Calculated properties

According to PBEsol, MoNi2P2 (molybdenum nickel phosphide) (P-3m1, trigonal) has a heat of formation of -0.53 eV/atom.